compound, space group, system, method, maximum first-shell Ti–neighbour separation r_max [Å], strain along the (010) plane normal [%]
Nb₂TaTi₂N₅, No. 12, "(010) biaxial strain, ε = +2%", PBEsol, 2.217, -1.427